Simulation summary

| Formula | Space group | Theory | Remark | Mixing energy relative to CBiO<sub>3</sub> and CSbO<sub>3</sub> in the R-3m structure [meV per atom] |
|---|---|---|---|---|
| rhombohedral C<sub>2</sub>BiSbO<sub>6</sub> | R3m, rhombohedral | optPBE-vdW | doubtful: the cell and its end members may not have kept one structure | 0.504 |